Computed values

Y2IrAu (space group P4/mmm) by r²SCAN => first-neighbor distance r(Y–Ir) 2.97 Å, first-neighbor distance r(Y–Au) 3.10 Å
Ba3SbO6 (space group P21/c) by r²SCAN => DOS at E_F 0.34 per eV per atom
AgAlSnS4 (space group I-4) by r²SCAN => energy above the convex hull 28 meV/atom, cohesive energy 3.78 eV atom⁻¹, D_calc 3.75 g/cm^3, formation energy with SOC -0.702 eV atom⁻¹
Sc3Al (space group Pm-3m) by r²SCAN (remark: metallic, and in good metals electrons carry most of the heat) => electronic thermal conductivity from the Wiedemann–Franz law at 300 K 16 W/m·K, B/G 1.44, longitudinal elastic wave velocity (v_l) 6.39 km/s, speed of sound (transverse waves) 3.84 km/s, mean acoustic wave velocity 4.25 km/s, θ_Debye 452 K, minimum lattice thermal conductivity 1.0 W/m·K